When trigonal Ga5AlP3N3 [P3m1] is calculated with PET-MAD-S 1.6 (machine-learned potential), the volume is 15.5 Å³ per atom.
When tetragonal MgHfZn6 [P4/mmm] is calculated with r2SCAN, the density of states within about 0.2 eV of the Fermi level is 0.471 states/eV per atom.
When trigonal BaPtBiO6 [P312] (-1% axial strain in the [11-20] direction) is calculated with r2SCAN, the volume is 16.4 Å³ per atom.
When GeSi4C5 [I-4m2] is calculated with r2SCAN, the lowest optical phonon at the zone centre (negative if imaginary) is 190.7 cm⁻¹, the mean lattice thermal conductivity at 300 K is 205.3 W/(m K), the lattice thermal conductivity across the c axis at 300 K is 248.0 W/(m K) and the mean lattice thermal conductivity at 300 K with a single isotope of each element is 259.5 W/(m K).
When Mg2Sc2Ag3Zn [P-4m2] is calculated with SG4, the volume is 18.2 Å³ per atom.
When InGaSe2 [P3m1] (at 0.5 GPa) is calculated with PET-MAD-S 1.6+D3(BJ) (machine-learned potential) (remark: without LO-TO splitting), the top optical phonon is 270 cm⁻¹.
We ran r2SCAN on GaAl2P3 [P3m1] (-1.6% uniaxial strain along [0001]) and found that its mean transverse strain is 0.323 %.
We ran HSE06 on rhombohedral Sc3In2Al2N7 [R-3m] (-1% equibiaxial strain in (0001)) and found that its computed smallest direct gap is 2.234 eV, its energy relative to the unstrained cell is 3.633 meV/atom and its mean in-plane stress, positive in tension is -5.506 GPa.
When cubic TiRh2Zn [Fm-3m] is calculated with M11-L, the density of states within about 0.2 eV of the Fermi level is 0.121 states/eV per atom.
When monoclinic Zn3CdO2S2 [C2] (+1% equibiaxial strain in (001)) is calculated with HSE03, the computed band gap is 1.89 eV.
When MgCu2GeTe3Se [Cm] is calculated with WC (remark: doubtful: it includes the strain energy of another functional's geometry), the energy of formation is -0.27 eV per atom.
When orthorhombic Ti2CdN [Cmcm] (in the Zr2CdN lattice) is calculated with PBEsol, the density of states within about 0.2 eV of the Fermi level is 0.758 states/eV per atom.